DFT results

| Compound | Symmetry | Theory | Calculated band gap [eV] |
|---|---|---|---|
| PdSnF6 | R-3m | PBEsol+DMFT | 1.53 |